Simulation summary

ordered Si₀.₅Sn₀.₅ (space group Imm2, #44), ε_biaxial = -1.2%, strain plane (001)
functional: DFT-PBE
lattice parameter a: 4.197 angstrom
lattice parameter b: 4.246 angstrom
lattice constant c: 18.45 angstrom

Ba3 Hf2 O9 Sn1 (space group P4/mmm, #123), Rb_Ba defect (site 2 of 2), 1/6 substitution
functional: DFT-PBEsol
lattice parameter a: 4.148 angstrom
lattice constant c: 12.39 angstrom
average distance from the dopant site to its 12 nearest neighbors: 2.973 angstrom
per-atom volume change ΔV/V0: 0.220 %

Nb1 S2 Sn1 (space group P6₃/mmc, #194), O_S defect, O doping level: 6.25%
functional: DFT-r2SCAN
lattice parameter a: 3.323 angstrom
lattice constant c: 17.47 angstrom
average distance from the dopant site to its 3 nearest neighbors: 2.085 angstrom
per-atom volume change ΔV/V0: -0.669 %

Ag1 Ti2 Zn1 (space group P4/mmm, #123)
functional: DFT-PBEsol
lattice parameter a: 2.795 angstrom
lattice constant c: 7.983 angstrom
density: 7.163 g/cm³
mean distance to the closest neighbouring atom: 2.749 angstrom
smallest interatomic separation: 2.734 angstrom

As2 Ba1 Pt2 Sr1 (space group P3̄m1, #164)
functional: DFT-PBEsol
lattice parameter a: 4.270 angstrom
lattice constant c: 9.246 angstrom

N4 Si2 Zr1 (space group Pm, #6), O_N defect (site 3 of 8), O doping level: 12.5%
functional: DFT-PBE
lattice parameter a: 7.868 angstrom
lattice parameter b: 3.030 angstrom
lattice constant c: 7.844 angstrom
mean dopant–nearest-neighbour distance: 1.630 angstrom
per-atom volume change ΔV/V0: -1.023 %

Mo4 S1 Se1 Te6, free-standing 2D crystal
functional: DFT-PBEsol
lattice parameter a: 3.357 angstrom
lattice parameter b: 6.181 angstrom
height difference Δz between the highest and lowest atoms: 10.53 angstrom

Ge1 Se6 Sn2 (space group P3̄1m, #162)
functional: r2SCAN+D3(BJ)
lattice parameter a: 6.497 angstrom
lattice constant c: 6.216 angstrom
density: 5.728 g/cm³
mean distance to the closest neighbouring atom: 2.607 angstrom
average interlayer spacing: 6.216 angstrom

MgCd (space group P3m1), In substituting for Cd (site 2 of 3), under +1.5% of biaxial strain in the (0001) plane, 8.33% In
functional: DFT-PBE
lattice parameter a: 3.273 angstrom
lattice constant c: 14.74 angstrom
average distance from the dopant site to its 12 nearest neighbors: 3.205 angstrom
per-atom volume change ΔV/V0: 1.085 %

N2 Si1 Zn1 (space group P3m1, #156), at a (0001) biaxial strain of +3.6%, indices referred to the ordered structure's axes
functional: DFT-PBEsol
lattice parameter a: 3.153 angstrom
lattice constant c: 5.126 angstrom

S1 Sn1 Te1 (space group P3m1, #156)
functional: PBE+D3(BJ)
lattice parameter a: 3.861 angstrom
lattice constant c: 12.24 angstrom

WMoO6 (space group Pm), V substituting for W, 1 in 4
functional: rVV10
lattice parameter a: 3.829 angstrom
lattice parameter b: 3.736 angstrom
lattice constant c: 7.350 angstrom
average distance from the dopant site to its 5 nearest neighbors: 1.861 angstrom
per-atom volume change ΔV/V0: -0.607 %

zincblende AlN, Ge_Al defect, Ge doping level: 12.5%
functional: DFT-PBEsol
lattice parameter a: 4.395 angstrom
average distance from the dopant site to its 4 nearest neighbors: 1.913 angstrom
per-atom volume change ΔV/V0: 1.220 %

Ti2CN (space group Pmmn)
functional: DFT-PBEsol
lattice parameter a: 3.002 angstrom
lattice parameter b: 4.243 angstrom
lattice constant c: 6.019 angstrom
density: 5.274 g/cm³
mean distance to the closest neighbouring atom: 2.112 angstrom
smallest interatomic separation: 2.103 angstrom

Cd2Zn2S3Se (space group P3m1), Au substituting for Cd (next to 1 S and 3 Se), 1 in 8
functional: DFT-PBEsol
lattice parameter a: 3.939 angstrom
lattice constant c: 13.30 angstrom
per-atom volume change ΔV/V0: -1.041 %

ordered Ge₀.₅₆₂₅Si₀.₄₃₇₅ (space group P3m1, #156), P_Si defect (site 6 of 7), 1/21 substitution
functional: DFT-PBE
lattice parameter a: 3.975 angstrom
lattice constant c: 26.05 angstrom
average distance from the dopant site to its 4 nearest neighbors: 2.412 angstrom
per-atom volume change ΔV/V0: 0.043 %